First-principles data

- Pca2₁ HfO2 with 6.25% Sc on cation sites, compensated by vacancies on 1.56% of O sites, Hf30Sc2O63 SQS supercell, one configuration, matched to the polar phase's (111) plane at -2% biaxial strain, own lowest-energy orientation: r2SCAN+rVV10 effective coordination number of Sc 6.3, mean bond distance of Sc to its bonded neighbours 2.120 Å, effective coordination number of Hf 6.7, mean bond distance of Hf to its bonded neighbours 2.114 Å, effective coordination number of O 3.4, mean bond distance of O to its bonded neighbours 2.114 Å
- Pca2₁ HfO2 with 12.5% Sc on cation sites, compensated by vacancies on 3.12% of O sites, Hf28Sc4O62 SQS supercell, one configuration, matched to the polar phase's (001) plane at +2% biaxial strain, own lowest-energy orientation: r2SCAN+rVV10 effective coordination number of Sc 5.8, mean bond distance of Sc to its bonded neighbours 2.128 Å, effective coordination number of Hf 6.5, mean bond distance of Hf to its bonded neighbours 2.133 Å, effective coordination number of O 3.4, mean bond distance of O to its bonded neighbours 2.133 Å